Computed values

According to RPBE, alpha-WB (I41/amd) (remark: not checked against measurements) has an EPC constant λ of 0.478, a λ_tr along the a axis of 0.547, a transport electron-phonon coupling constant λ_tr along c of 0.459 and an ω_log of 23.0 meV. According to r2SCAN meta-GGA, an isolated [001] wire in vacuum, 0.41 nm in diameter, of hafnium silicide (HfSi2) (#63) (modeled as a periodic HfSi2 cell of 3 atoms) (remark: magnetic here, unlike the bulk, perhaps spuriously) has an average relaxation-induced bond strain with respect to the ideal as-cut geometry of -8.4 % and a greatest width of the nanowire between atomic centres of 2.7 angstrom. According to HSE06 on r2SCAN+rVV10 geometries, antipolar orthorhombic (Pbca) ZrO2 with Al on 12.5% of the cation sites and compensating vacancies on 3.12% of the O sites (clamped to the polar phase's (111) plane at 0% biaxial strain, in its own lowest orientation, one quasi-random Zr28Al4O62 cell) (remark: not checked against measurements; the polar phase is strongly distorted) has a film energy relative to the polar orthorhombic phase (Pca2_1) film of 45.1 meV per formula unit. At the r2SCAN meta-GGA level, a substrate-free layer, 1.11 nm thick, parallel to the (0001) plane of molybdenum phosphide (MoP) (#187) (7-atomic-layer slab, Mo termination on both surfaces, ordered Cl overlayer adsorbed on the upper one at a coverage of 5.5 atoms/nm², 300 K, current ∥ [1-100]) (remark: not checked against measurements; the adsorbed atoms are so close that they probably repel and overlap) shows a ballistic electrical conductance per unit transverse length of 8.45 G₀/nm, a ballistic Landauer conductance per cross-sectional area G/A of 0.588 ×10¹⁵ S/m², a ballistic conductance per area normalized to the bulk value of 0.991, a σ/σ_bulk (same constant τ) of 0.455 and a G_bal/G_bal,clean along the same crystal direction of 1.02. According to r2SCAN+rVV10 on rev-vdW-DF2 geometries, an ordered monolayer of the thiol C18H38S (R-SH → RS* + ½ H2, R = octadecyl) on uncoated beta-Mo2N(001) (molecules packed at 3.69 per nm², 2 to a cell) (remark: not checked against measurements; r2SCAN+rVV10's magnetism here may be an artefact) has a WF of the uncoated surface of 3.80 eV. At the RPBE//r2SCAN+rVV10 level, the ligand transfer Cl* + Ga(CH3)3 → CH3* + GaCl(CH3)2, which hands CH3 to a top Ni atom (originally bonded to 5 Cl) on (10-14)-oriented NiCl2 surface (A = 1.44 nm² per surface cell) (remark: r2SCAN+rVV10 missed its lab check on barriers; a higher saddle may lie on the way; a lower path may exist; its electronic state is in doubt; the product has a lower form; the saddle may be that of another motion) shows an overall energy barrier, desorption included (largest energy rise from any state to any later state) of 0.89 eV. According to r2SCAN ΔSCF, a P substitutional on Si in HfSiO4 (#141) (charge -1, atom: Si with 4 O at 1.67 to 1.71 Å and 1 P at 2.31 Å, 2.3 Å from the defect) (remark: such values missed their lab check; the frozen core may make Si's shifts 10 to 20% too large) has a Si 2p core-level shift (CLS) referenced to the ideal bulk crystal of -0.61 eV, an initial-state Si 2p binding-energy shift with respect to the pristine crystal of -0.28 eV and a final-state term of the Si 2p CLS (referenced to the defect-free bulk) of -0.33 eV. According to PBEsol on HSE06 geometries, a Ni substitutional on Zr in monoclinic ZrO2 (charge -2, spin 1, about C1 symmetry, nucleus: Ni with 5 O at 1.98 to 2.27 Å, part of the defect and with the most spin) (remark: not checked against measurements; the sign means little, as η is near 1) has an eQV_zz/h for ⁶¹Ni of 9.82 MHz. According to r2SCAN+rVV10, the reaction Se-Se + H2 → Se-H + H-Se of one molecule with one Se-Se bond in a-As2Se3 (at one 2.36 Å bond picked as typical, with the attacked Se bonded to 1 Se and 1 As, and the leaving Se to 1 Se and 1 As at an angle of 108° to the bond, at the transition state) (remark: a learned potential made the glass; other bonds change too) has an attacked-Se Bader charge of -0.44 e, a leaving Se Bader charge of -0.10 e, a partial charge (Bader) on the attacking H of the molecule of 0.10 e and an atoms-in-molecules (AIM) net charge of the transferred hydrogen of -0.13 e. According to r2SCAN+rVV10, the reaction N2H4(g) → NH2* + NH2* (dissociative adsorption; NH2 goes to the Al adatom and NH2 to the Al rest atom) at an adatom and the nearest rest atom (bare Al and bare Al) on clean AlN(0001) 2x2, Al adatom model (lateral cell area of 1.00 nm²) has a distance between N and Al at the transition state, the shorter of two bonds the reaction forms of 2.00 angstrom, a distance between N and Al at the transition state, the longer of two bonds the reaction forms of 2.01 angstrom, a R(N-N) in the transition-state geometry, bond broken of 1.73 angstrom and a ν_i(TS), lower bound of 875 cm⁻¹. At the ωB97M-V//ωB97X-D3(BJ) level, the gas-phase dissociation Hdmap⁺ → dmap⁺ (rearranged) + H (parent molecule: 1-dimethylamino-2-propanol, dmap: 1-dimethylamino-2-propoxyl radical) (remark: not checked against measurements) shows a dissociation energy at 0 K of 1.20 eV. At the r2SCAN+rVV10 level, the band of the twist of CH2 bonded to two C (mixed with the rock of CH3 bonded to C; bend of CH bonded to two C and Ru; one mode per cell) at the reacting site before the step O-H* + O-Ru(EtCp)* → (O)2Ru* + EtCpH (earlier: Ru(EtCp)(dmpd) binds at O-H and loses dmpd as Hdmpd; dmpd = 2,4-dimethylpentadienyl) on amorphous SiO2 with 4.1 OH per nm² (1.5 nm² cell) (remark: not checked against measurements; one small patch, and a learned potential made the glass) shows an integrated IR absorption intensity per cell, polarised along the surface normal of 0.1 km/mol. At the rev-vdW-DF2 level, the elementary step TiO(CH3CH(CH3)O)2* → CH3CH(CH3)O* + TiO(CH3CH(CH3)O)* on N/Ti-terminated TiN(100) shows a r(Ti···O) of the scissile bond in the transition structure of 3.40 angstrom, a ν_imag of the transition state (magnitude, slab frozen) of 49 cm⁻¹, a Bader charge on the adsorbate in the transition state (net) of -1.04 e and a ΔE_ZPE‡ for the forward reaction of -0.03 eV. According to LAK on r2SCAN geometries, an O atom (bonded to 2 Ga and 2 Zn; 3.41 Å from the defect) at interstitial H (charge -1; as a hydroxyl; nearest metals Ga at 2.4 Å, Ga at 2.6 Å, Zn at 2.6 Å, Ga at 2.7 Å and Zn at 2.9 Å) in amorphous Ga-Zn-O with Ga:Zn = 5:1 (remark: such values missed their lab check; a learned potential made the glass; metals trap two of the electrons; includes a lasting rearrangement of the glass) has a ¹⁷O QCC (C_Q) of -0.99 MHz. At the rev-vdW-DF2 level, F in-diffusion at Si/Ti-terminated Ti5Si3(0001) (initial state: most stable subsurface site down to 2.15 Å, final state: most stable site 2.15–4.3 Å deep, moving atom: the most weakly adsorbed of 2 F per cell (4.2 nm⁻²), others remain adsorbed) (remark: not checked against measurements; run without spin, though it may be magnetic) shows an overall ΔE‡ (no ZPE correction) of 1.56 eV, a ZPE correction to the activation energy of 0 eV and a pre-exponential factor k_0 of the rate coefficient at 300 °C of 3.3e+12 s⁻¹. According to PW6B95-D3(BJ)//ωB97X-D3(BJ), the isolated-molecule (gas-phase) reaction Ti(CH3CH(CH3)O)4 + HCl → Ti(CH3CH(CH3)O)3Cl + CH3CH(CH3)OH (remark: the same calculation in ωB97M-V missed its lab check on activation energies; the saddle lies below the separated products) has an enthalpy of the singlet transition state relative to the separated reactants at 298 K of -28.0 kJ mol⁻¹. At the B2GP-PLYP-D3(BJ)//ωB97X-D3(BJ) level, gaseous WCl5(NiPr2) (name: pentachloro(diisopropylamido)tungsten) (remark: not checked against measurements; the ion is at best metastable) shows an AIE of 8.63 eV. According to r2SCAN-D4//ωB97X-D3(BJ), the gas-phase ion-pair formation e⁻ + Hf(vinyl)(NMe2)3 → Hf(vinyl)(NMe2)2⁺ + NMe2⁻ + e⁻ (remark: not checked against measurements) has a thermochemical reaction threshold ΔE(0 K) of 8.95 eV. At the r2SCAN on r2SCAN+rVV10 geometries level, a free-standing (-111) film of 6 cation layers cut from monoclinic (P21/c) Hf0.5Zr0.5O2 (Hf and Zr in alternate planes, bare, doped with 1 Mg for Hf and 1 O vacancy per 44 Å² cell, dopants in the second cation layer) (remark: the same calculation in r2SCAN+rVV10 missed its lab check; includes a move of the O vacancy to the surface) shows a dopant segregation energy referenced to the mid-film site, negative when segregation is favored of -0.636 eV per Mg. According to r2SCAN meta-GGA, an O atom (bonded to 1 In and 3 Zn; to 4 Zn without the defect; 2.81 Å from the defect) at an O vacancy holding one H (charge +1; as H on metal; the missing O was bonded to 2 In and 2 Zn; nearest metals Zn at 1.9 Å, In at 2.0 Å, Zn at 2.3 Å, In at 2.4 Å and Zn at 3.3 Å) in amorphous In-Zn-O with In:Zn = 1:2 (remark: not checked against measurements; a learned potential made the glass; without the cell's charged background, about 0.2 eV higher per unit of positive charge; with the core hole its sign may differ) has an initial-state contribution to the O 1s binding energy shift from the average over O atoms in the defect-free film of 0.08 eV and an initial-state O 1s core-level binding energy shift relative to the same atom in the defect-free structure of 0.16 eV. According to RPBE on rescaled r2SCAN geometries, the V_Co–H complex in cobalt silicide (CoSi2) (#225) (H coordinated by 2 Si) (remark: not checked against measurements) has an interstitial H–vacancy binding energy without zero-point correction (positive = attractive) of 0.35 eV and an E_b(H–vacancy) for interstitial H (positive = bound, incl. r²SCAN ZPE) of 0.39 eV. According to r2SCAN meta-GGA, a Ga atom (bonded to 4 O; 2.80 Å from the defect) at interstitial H (charge -1; as a hydroxyl; nearest metals Zn at 2.4 Å, Zn at 2.5 Å, Zn at 2.5 Å, Zn at 2.6 Å and Ga at 2.8 Å) in amorphous Ga-Zn-O with Ga:Zn = 1:5 (remark: such values missed their lab check; a learned potential made the glass; metals trap two of the electrons, and in HSE06 such forms are almost never as stable as charge +1; includes a lasting rearrangement of the glass) has a ⁷¹Ga quadrupolar coupling constant C_Q of -14.0 MHz and an EFG tensor asymmetry of 0.40. At the PBEsol ΔSCF on r2SCAN geometries level, a Ta atom (bonded to 6 N at 2.24 to 2.30 Å and 1 Ta at 2.79 Å; 2.2 Å into the electrode from the electrode's outer plane) in a stack of amorphous Al2O3 sandwiched between TaN(001) electrodes (remark: atoms' shifts narrowly missed their lab check; one small model of the interface; the stack has a lower, rebuilt form) shows a Ta 4f binding energy relative to gas-phase TaF5 (solid referenced to the Fermi level, gas to the vacuum level) of -11.59 eV, a ΔE_B(Ta 4f) relative to the mean line inside the electrode of -0.25 eV, a ΔE_B(Ta 4f, initial state) relative to the electrode interior mean of -0.34 eV and a Ta 4f ΔBE (screening contribution, vs. electrode-interior average) of 0.09 eV. At the r2SCAN+rVV10 on rev-vdW-DF2 geometries level, an ordered monolayer of the carboxylic acid C9H18O2 (R-COOH → RCOO* + H*, R = octyl, H* on a surface anion) on clean rutile TiO2 (110) surface (molecules packed at 5.23 per nm², 2 to a cell) (remark: not checked against measurements; sensitive to the slab's thickness; not every molecule is bonded to the surface; protons moved, so the layer isn't quite the equation's product) shows a monolayer formation energy per molecule from the uncoated substrate and the vapor (negative values favorable) of -2.06 eV.